First-principles data

formula; symmetry; method; electron effective mass [m_e]
LiPuO2; P21/c; r2SCAN; 2.80